First-principles data

PET-OMat-S (machine-learned potential) predicts that tetragonal La2AsSb (P4/mmm, no. 123) (remark: without LO-TO splitting) has a highest Γ-point phonon frequency of 145 1/cm.
PET-OMat-S (machine-learned potential) gives tetragonal NiAg2Al4 (I4mm, no. 107) (remark: without LO-TO splitting) a highest Γ-point phonon frequency of 299 1/cm.
DFT-PBEsol predicts that orthorhombic Hf2TiMoN2 (Amm2, no. 38) (remark: without LO-TO splitting) has a highest Γ-point phonon frequency of 624 1/cm.
PET-OMAD-S (machine-learned potential) gives In5PAsSb3 (Imm2) (remark: without LO-TO splitting) a highest Γ-point phonon frequency of 276 1/cm.